Calculated properties

crystal & system & functional & remark & result \\
\hline
amorphous indium-gallium oxide (3:1 In:Ga) & O atom (bonded to 2 In and 1 Ga; 3.27 Å from the defect) at interstitial H (charge -1; as a hydroxyl; nearest metals Ga at 2.3 Å, In at 2.7 Å, In at 2.8 Å, In at 2.9 Å and In at 3.1 Å) & DFT (r2SCAN) & such values missed their lab check; a learned potential made the glass; metals trap two of the electrons, and in HSE06 such forms are almost never as stable as charge +1; includes a lasting rearrangement of the glass & quadrupole coupling C_Q of ¹⁷O 6.08 MHz; field-gradient asymmetry η 0.40 \\
β-phase Si$_3$N$_4$ (0001) surface with areal densities of 6.0 OH/nm² and 6.0 NH/nm² & band of the antisymmetric deformation of CH3 bonded to Si (6 modes per cell) at the reacting site after the step O-H* + SiMe3(NMe2) → O-SiMe3* + HNMe2, 1.5 nm² per periodic cell & DFT-PBEsol & such values missed their lab check in r2SCAN+rVV10; the product may have lower forms & harmonic wavenumber (intensity-weighted mean) 1392 cm-1 \\
8-formula-unit perovskite SrZrO$_3$ cell containing 2 Er in place of Zr and 1 vacant O site & unstressed, most stable arrangement identified, Pm space group, pseudo-cubic notation with a ≤ b ≤ c & DFT (LDA) & not checked against measurements; includes local shifts around the defects & mean polar displacement of Zr along a 0.000 Å; mean polar displacement of Zr along b 0.026 Å; mean polar displacement of Zr along c 0.027 Å \\
amorphous form of Ga$_2$O$_3$ & Ga atom (bonded to 5 O; 2.89 Å from the defect) at interstitial H (charge +1; as a hydroxyl; nearest metals Ga at 2.5 Å, Ga at 2.5 Å, Ga at 2.8 Å, Ga at 2.9 Å and Ga at 3.2 Å) & DFT (r2SCAN) & not checked against measurements; a learned potential made the glass; includes a lasting rearrangement of the glass; without the cell's charged background, about 0.2 eV higher per unit of positive charge; with the core hole its sign may differ & initial-state Ga 1s binding-energy shift (relative to its element's mean in the defect-free film) 0.47 eV; initial-state Ga 1s binding-energy shift (relative to the same atom without the defect) 0.11 eV \\